First-principles data

We ran r2SCAN ΔSCF on an Ag-for-Zn substitution paired with a Cl-for-S substitution in sphalerite (ZnS) (charge 0, atom: Cl with 3 Zn at 2.47 Å and 1 Ag at 2.83 Å, part of the defect) (remark: such values missed their lab check, which had only other elements) and found that its core-level Cl 2p binding-energy shift (relative to Cl on S's site at charge +1) is -0.56 eV, its initial-state part of the Cl 2p shift (relative to Cl on S's site at charge +1) is -0.59 eV and its final-state (screening) part of the Cl 2p shift (relative to Cl on S's site at charge +1) is 0.03 eV.